rutile GeO<sub>2</sub> in P4<sub>2</sub>/mnm, (100) face, slab thickness = 20.1 Å; MACE-MPA-0 (machine-learned potential); surface energy: 0.89 J/m²